Simulation summary

r2SCAN+rVV10 gives Ag(001) on TiSi(110) (FeB structure) an ideal work of separation (W_sep) of 2.00 J/m², a Wad (capped at 2γ_metal) of 2.00 J/m², a contact angle (CA) of 57 degrees and an interfacial spacing d of 1.84 angstrom. r2SCAN with HSE06 band edges gives α-FeSi2 on top of BP(001) (remark: this method failed a lab check: a barrier's change between two contacts on one III–V crystal; this method failed a lab check: a barrier's change between two nitrides or other such compounds on Si or Ge) an n-type Schottky barrier of 1.34 eV and a p-type Schottky barrier of 0.60 eV. r2SCAN with HSE06 band edges predicts that CuAl on top of InP(100) (remark: this method failed its lab check) has an n-type Schottky barrier of 0.21 eV and a p-type Schottky barrier of 1.12 eV. r2SCAN+rVV10 gives the SrSn(010)/InSe(0001) [P6_3/mmc] interface (remark: this method failed a lab check: work of separation) a separation work of 0.73 J/m². r2SCAN+rVV10 predicts that the ScAl3N4(010)/MoSe2 monolayer interface (remark: this method missed its lab check) has a film material's bulk k-value (static, out-of-plane) of 9.08 and an electronic contribution to the film material's bulk dielectric constant along the normal of 4.82. r2SCAN with HSE06 band edges predicts that CaAl2 on Si(111) (remark: this method failed its lab check) has an n-type Schottky barrier of 0.43 eV and a p-type Schottky barrier of 0.69 eV. r2SCAN with HSE06 band edges gives Ti3SiC2 on InAlP2(001) (remark: this method failed a lab check: a barrier's change between two contacts on one III–V crystal; this method failed a lab check: a barrier's change between two nitrides or other such compounds on Si or Ge) an n-type Schottky barrier of 0.78 eV and a p-type Schottky barrier of 1.45 eV. r2SCAN+rVV10 predicts that the Mg2NF(001)/SrHCl(001) interface has a separation work of 0.55 J/m², a smallest cross-interface atomic separation of 2.84 angstrom and an interface dipole barrier of -0.88 eV. r2SCAN+rVV10 with HSE06 band edges gives ScAl3N4(010) [wurtzite (11-20)]/CsS(011) a VBM of ScAl3N4 relative to CsS of -1.33 eV and a CBM of ScAl3N4 relative to CsS of 1.01 eV. DFT-r2SCAN predicts that TaC on top of 4H-SiC(0001) has a γ_int of 1.92 J/m². r2SCAN+rVV10 gives the ZrN(100)/CaTe(100) interface a smallest cross-interface atomic separation of 3.21 angstrom and an interface dipole barrier of -0.60 eV. r2SCAN+rVV10 gives the LaMg2(111)/rhombohedral MoS2(0001) interface (remark: this method failed a lab check: work of separation) a separation work of 1.42 J/m². DFT-r2SCAN predicts that Ti2AlN on Si(111) has a γ_int of -0.76 J/m². r2SCAN+rVV10 gives the Ba3As2O8(0001)/YOF(0001) interface a separation work of 0.28 J/m², a smallest cross-interface atomic separation of 2.75 angstrom and an interface dipole barrier of -0.09 eV. r2SCAN with HSE06 band edges predicts that Zn3Ni on top of Al2O3 (remark: a learned potential made the glass; doubtful) has a p-type Schottky barrier of 4.661 eV. r2SCAN+rVV10 gives the TbMg(100)/Cu2CdGeTe4(001) interface a smallest cross-interface atomic separation of 2.73 angstrom and an interface dipole barrier of -1.85 eV. r2SCAN+rVV10 gives Pbcn Mo2C(101) on Fm-3m HfO2(111) a smallest cross-interface atomic separation of 2.13 angstrom and an interface dipole barrier of -0.17 eV. DFT-r2SCAN gives interfacial germanium impurity on silicon lattice sites, NiSi2(001) on Si(001) (0.84×10¹⁴ cm⁻²) (remark: an idealized interface; this method failed its lab check) an interface segregation energy E_seg with respect to bulk Si of 0.00 eV, a segregation energy from bulk NiSi2 of -0.55 eV and a change in n-type Schottky barrier height (doped − undoped) of -0.01 eV. DFT-r2SCAN predicts that CrCu on top of HfO2 (remark: a learned potential made the glass; this method failed a lab check: effective work function on HfO₂) has an effective work function (EWF) of 3.943 eV. r2SCAN+rVV10 with HSE06 band edges predicts that Y2SiO5(11-1)/TeO2(100) has a VBM of Y2SiO5 relative to TeO2 of -0.24 eV and a CBM of Y2SiO5 relative to TeO2 of 2.20 eV. r2SCAN+rVV10 with HSE06 band edges gives HgCdTe2(112) [zincblende (110)]/BaAgSb(10-12) a VBM of HgCdTe2 relative to BaAgSb of -0.80 eV and a CBM of HgCdTe2 relative to BaAgSb of -0.72 eV. DFT-HSE06 gives F_i at the C49-TiSi2(021)/Si(110) interface (1.19×10¹⁴ cm⁻²) (remark: another sort of site lies lower; an idealized interface; the same calculation in r2SCAN failed its lab check) an n-type Schottky barrier height of 0.43 eV and a p-type SBH of 0.72 eV. DFT-r2SCAN gives Ru2Si on Si(110), with segregated As a γ_int of -0.31 J/m². r2SCAN+rVV10 gives Al(111) on Ta2C(01−12) (anti-CdI2 structure) an interfacial spacing d of 1.89 angstrom.